DFT results

r2SCAN with spin–orbit coupling predicts that mobile holes (h⁺) in chalcopyrite AlLiTe₂ has a thermopower S with 1e+18 carriers/cm³ at 300 K of 441 μV K⁻¹, a thermopower S with 1e+19 carriers/cm³ at 300 K of 256 μV K⁻¹, a thermopower S with 1e+20 carriers/cm³ at 300 K of 130 μV K⁻¹ and a thermopower S with 1e+21 carriers/cm³ at 300 K of 55 μV K⁻¹.
r2SCAN with spin–orbit coupling gives CB electrons in Ga₂Ca₃As₄ (Pnnm) (remark: The undoped crystal's own electrons and holes change the coefficient by 10 μV/K or more up to 10¹⁹ per cm³ at 900 K, and the second set's often at heavier doping and lower temperature too. Those values hang on the gap, and on giving electrons and holes the same relaxation time. r2SCAN usually makes a gap too narrow. HSE06 gives these bands a gap of 0.77 eV) a thermopower S with 1e+18 carriers/cm³ at 300 K of -280 μV K⁻¹, a thermopower S with 1e+19 carriers/cm³ at 300 K of -174 μV K⁻¹, a thermopower S with 1e+20 carriers/cm³ at 300 K of -118 μV K⁻¹ and a thermopower S with 1e+21 carriers/cm³ at 300 K of -16 μV K⁻¹.